AlH(CH₃)(ads) on (Al,Rh)-terminated RhAl(110) with PF₃(ads) already present at 3.0 nm⁻², lateral cell area: 1.01 nm² by rev-vdW-DF2 (remark: a bond is so stretched that an adsorbate may be little more than its pieces) -> shortest bond from adsorbate Al to surface Rh 2.44 Å, shortest bond from adsorbate Al to surface Al 2.96 Å, shortest bond from adsorbate H to surface Rh 1.65 Å, Al-C bond length within the adsorbate 1.95 Å, C-H bond length within the adsorbate 1.10 Å